[SOGGA] Mg3WRh4 (I4/mmm): density of states within about 0.2 eV of the Fermi energy = 0.307 states/eV per atom
[r²SCAN] Pt5NiGeSi2 (Amm2), (010) surface, 17.3 Å film: density of states within about 0.2 eV of the Fermi energy = 0.237 states/eV per atom
[r²SCAN] ScZrZn2 (P4/mmm, #123): density of states within about 0.2 eV of the Fermi energy = 0.794 states/eV per atom, average band velocity magnitude at EF = 2.578 10⁵ m/s
[r²SCAN] IrRhPd (P-3m1, #164), (10-10) surface, t_film = 7.0 Å: density of states within about 0.2 eV of the Fermi energy = 1.407 states/eV per atom
[LDA] rutile ruthenium dioxide: density of states within about 0.2 eV of the Fermi energy = 0.616 states/eV per atom
[HSE06] HfTaGe (P4/nmm, #129), (001) surface, t_film = 7.4 Å: density of states within about 0.2 eV of the Fermi energy = 1.105 states/eV per atom
[PBEsol] VPd3Cu2, (101) film, film thickness ca. 13 Å, Miller indices {301} in the underlying tetragonal lattice, Au substitution at the outermost Cu positions: density of states within about 0.2 eV of the Fermi energy = 0.761 states/eV per atom
[HSE06] YAu3 (Pmmn, #59), (001) surface, t_film = 5.1 Å: density of states within about 0.2 eV of the Fermi energy = 0.302 states/eV per atom
[PBEsol] V5Mo7 (C2/m), (100) surface, 19.4 Å film: density of states within about 0.2 eV of the Fermi energy = 0.741 states/eV per atom
[r²SCAN] Ta2Pd (Fmmm, #69), (110) surface, t_film = 13.8 Å: density of states within about 0.2 eV of the Fermi energy = 0.773 states/eV per atom
[PBEsol] VIr3 (Pm-3m, #221), (311) surface, t_film = 5.7 Å: density of states within about 0.2 eV of the Fermi energy = 1.191 states/eV per atom
[LDA] Zr3ZnIn2 (P4/mmm, #123), (110) surface, t_film = 6.5 Å: density of states within about 0.2 eV of the Fermi energy = 1.113 states/eV per atom